Q: What does r²SCAN with HSE06 band edges give for Cu3Se2 on Si(110) (remark: this method failed its lab check)?
A: The n-type Schottky barrier height is 0.39 eV and the p-type Schottky barrier height is 0.73 eV.

Q: What does r²SCAN+rVV10 give for a cubic ScPt3(110)/W(110) [Pm-3n] stack?
A: The work per unit area to separate the interface into two free surfaces is 5.23 J m-2, the minimum atom–atom distance between film and substrate is 2.57 Å and the contact potential difference (CPD) is 0.06 eV.